{"compound": "2H-WSSe", "space_group": "P63mc", "system": "+1% biaxial strain in the (0001) plane", "method": "GFN1-xTB (tight binding)", "electron band mass [m₀]": 0.70}
{"compound": "tetragonal hafnium zirconium titanium oxide Hf2ZrTiO8", "space_group": "P-42m", "system": "[100] axis strained uniaxially by +1.6%", "method": "DFT (PBE)", "volume per atom [Å³/atom]": 11.0}